At the DD-PBE0 on HSE06 geometries level, the Sn–H complex (Sn_Si–H_i) in diamond cubic elemental silicon (charge 0, spin 1/2, about C3v symmetry, nucleus: Si with 4 Si at 2.35 to 2.36 Å, 3.95 Å from the atom with the most spin, mean of 3 alike) (remark: this charge is never the stable one; sensitive to the k-mesh; the isotropic part lacks core polarization) shows an isotropic ²⁹Si hyperfine coupling a of -8.92 MHz and an axial ²⁹Si hyperfine coupling b (A∥ = a + 2b) of -3.17 MHz.

According to DD-PBE0 on HSE06 geometries, a carbon divacancy (V_C–V_C) in 3C-carborundum (3C polytype, charge +1, spin 1/2, about Cs symmetry, nucleus: Si with 4 C at 1.88 to 1.90 Å, 3.06 Å from the atom with the most spin, mean of 2 alike) (remark: the isotropic part lacks core polarization) has an isotropic ²⁹Si hyperfine coupling a of -7.76 MHz and an axial ²⁹Si hyperfine coupling b (A∥ = a + 2b) of -1.22 MHz.

At the DD-PBE0 on HSE06 geometries level, Cu incorporated on the Si sublattice in α-quartz silicon(IV) oxide (No. 154) (charge -1, spin 1, about C2 symmetry, nucleus: Si with 4 O at 1.58 to 1.63 Å, 3.14 Å from the atom with the most spin, mean of 2 alike) (remark: the isotropic part lacks core polarization) shows an isotropic ²⁹Si hyperfine coupling a of 0.10 MHz and an axial ²⁹Si hyperfine coupling b (A∥ = a + 2b) of -0.69 MHz.